Calculated properties

crystal	symmetry	case	functional	remark	result	lab value
In3Ga4AlSb8	Pm	Se substituting for Sb (site 1 of 8), 1 in 16	PET-MAD-S 1.6 (machine-learned potential)	-	substitution energy -0.37 eV	-
MnSeF	P3m1, #156	-	rVV10	-	heat of formation -1.22 eV per atom	-
UHg2	P6/mmm	-	PBEsol+SOC	-	magnetic moment 0.99 μB per atom	-
tusionite (MnB$_{2}$SnO$_{6}$)	-	neutral H in an interstitial position (H$_\text{i}$), 40-atom supercell	DFT-LDA	-	calculated widest gap in the density of states around E$_{F}$ 0.533 eV; calculated highest occupied to lowest unoccupied eigenvalue gap 0.250 eV	-
BeCdSn2As4	I-4	(100) surface, 5.8 Å film	HSE06 hybrid DFT	-	calculated energy band gap 0.95 eV	-
(110)-oriented Y$_{5}$RhAu$_{4}$ surface	P4/mmm, #123	9.9 Å thick layer	HISS	doubtful: it includes the strain energy of another functional's geometry	surface energy per unit area 1.06 J/m^2	-
(010)-oriented IrRh$_{2}$In$_{3}$ surface	Cmmm, #65	19.7 Å thick layer	HSE06 hybrid DFT	-	calculated energy band gap 0.00 eV	-
TaNbAgS$_{4}$	P3m1, #156	two-dimensional crystal, 1-layer slab	DFT-LDA	doubtful: it includes the strain energy of another functional's geometry	heat of formation -1.04 eV per atom	-
La$_{3}$Au$_{2}$Si$_{4}$	C2/m, #12	-	PET-MAD-S 1.6 (machine-learned potential)	without LO-TO splitting	ω$_{max}$(Γ) 361 cm-1	-
β-PbO	-	Ir on the Pb site (Ir$_\text{Pb}$), on 1 of 16 sublattice sites	DFT (PBEsol)	doubtful: it includes the strain energy of another functional's geometry	substitution energy 3.44 eV	-
Pt7Cu	Fm-3m	Pb substituting for Cu, 1 in 4	OFR2	doubtful: it includes the strain energy of another functional's geometry	substitution energy 0.31 eV	-
Pb$_{4}$SnS$_{4}$Te	R3m, #160	-	WC	doubtful: it includes the strain energy of another functional's geometry	heat of formation -0.49 eV per atom	-
MnPd2O6	P-31m	-	rev-vdW-DF2	-	volume 11.2 Å3/atom	-
Sc$_{6}$Ga$_{2}$O	Fm-3m, #225	-	DFT-LDA	-	average DOS within approximately ±0.4 eV of the Fermi level 0.939 states/eV per atom; modulus of rigidity (Hill average) 47.81 GPa; VRH-averaged elastic modulus E 122.0 GPa; elastic constant C$_{11}$ 143.7 GPa; elastic constant C$_{12}$ 64.50 GPa; elastic constant C$_{44}$ 54.25 GPa	-
Y2TaNbSi2	P-4m2	neutral Y interstitial, 24-atom cell, from the pure elements	DFT-LDA	doubtful: it includes the strain energy of another functional's geometry	defect formation energy 2.71 eV	-
La$_{2}$Au$_{3}$Cu	Pmm2, #25	Ni on the Au site (Ni$_\text{Au}$) (next to 3 Au), on 1 of 12 sublattice sites	SG4	-	average DOS within approximately ±0.4 eV of the Fermi level 0.695 states/eV per atom	-
Sc$_{6}$RuTeSe	P-6, #174	-	MS-B86bl	-	heat of formation -0.77 eV per atom	-
TiSi$_{2}$	P3$_{2}$12, #153	Ni on the Ti site (Ni$_\text{Ti}$), on 1 of 9 sublattice sites	DFT (PBEsol)	-	average DOS within approximately ±0.4 eV of the Fermi level 0.408 states/eV per atom	-
Ta$_{5}$CN$_{4}$	P-6m2, #187	-	optB88-vdW	-	average DOS within approximately ±0.4 eV of the Fermi level 0.309 states/eV per atom	-
BaAg$_{2}$Bi$_{2}$	P4/nmm, #129	-	r2SCAN meta-GGA	-	a-axis lattice constant 4.910 Å; lattice constant c 12.21 Å; volumetric mass density 8.700 g/cm3; ⟨d$_{NN}$⟩ 3.045 Å; closest atom–atom distance 2.805 Å	-
(0001)-oriented Mn$_{3}$Co surface	P6$_{3}$/mmc, #194	7.8 Å thick layer	HSE06 hybrid DFT	-	calculated energy band gap 0.00 eV	-
thortveitite-type Sc$_{2}$Ge$_{2}$O$_{7}$	-	vanadium on the Ge site, 25% V substitution	r2SCAN meta-GGA	-	total spin magnetic moment of the cell 1 μ_B; largest atomic spin magnetic moment 0.792 μ_B	-
Hf$_{2}$Se$_{3}$Te	C2/m, #12	neutral O in an interstitial position (O$_\text{i}$), vs. pure elements, 24 atoms/cell	OFR2	doubtful: it includes the strain energy of another functional's geometry	defect formation energy -1.77 eV	-
RhGaSe$_{3}$	-	neutral Se vacancy defect (Vac$_\text{Se}$) (next to 1 Ga and 3 Rh) in a sheet, 20-atom supercell	HSE06 hybrid DFT	-	calculated widest gap in the density of states around E$_{F}$ 1.197 eV; calculated highest occupied to lowest unoccupied eigenvalue gap 1.197 eV	-
(100)-oriented La$_{3}$Ni$_{2}$Ge$_{2}$ surface	Immm, #71	8.5 Å thick layer	r2SCAN meta-GGA	-	⟨d$_{NN}$⟩ 2.625 Å; film thickness (nucleus to nucleus) 6.565 Å; closest atom–atom distance 2.277 Å	-
TaRu$_{2}$Ge	-	(100)-cut slab, thickness: approx. 8 Å, indexing: ordered cell, substitution: Fe for outermost Ru	DFT (PBEsol)	-	work function φ 4.41 eV	-
Hf$_{4}$ZrC$_{5}$	I4/m, #87	-	HSE06 hybrid DFT	-	calculated energy band gap 0.00 eV	-
(100)-oriented Ruddlesden-Popper Ba$_{2}$ZrO$_{4}$ surface	-	4.2 Å thick layer	HSE06 hybrid DFT	-	surface energy per unit area 0.70 J/m^2	-
(100)-oriented ZnTe surface	P4$_{2}$/mnm, #136	14.8 Å thick layer	DFT-LDA	-	EA 4.12 eV	ZnTe (cubic, F-43m): electron affinity 3.5 eV
Pb$_{2}$SiGe$_{7}$	Imm2, #44	-	r2SCAN meta-GGA	-	average distance from Ge to its 4 nearest neighbors 2.542 Å	-
Nb2NiAl3	P63/mmc	(10-10) surface, 8.9 Å film	DFT (PBEsol)	-	work function φ 4.13 eV	-
Ag2CdGeS4	Pmn21	-	DFT (PBEsol)	-	strong-absorption onset (α = 10 μm⁻¹) 2.247 eV; R(589 nm) 26.22 %; optical constant n at 589 nm 3.047; extinction coefficient k at 589 nm 0.378; optical constant n at 193 nm 2.186; extinction coefficient k at 193 nm 1.746	-